We ran HSE06 ΔSCF on r2SCAN+rVV10 geometries on a surface Al atom (bonded to 5 O, and to O of the adsorbate; 1.9 Å below the adsorbate-free surface's top heavy atom) beside intact adsorbed acetone on amorphous Al₂O₃ with a surface OH density of 7.2 nm⁻² (adsorbate coverage of 0.90 per nm²) (remark: one small patch, and a learned potential made the glass; the surface is metastable, as it has a lower form) and found that its aluminum 2p3/2 core-electron binding energy shift (ΔCEBE) from the same level in the substrate is 0.71 eV.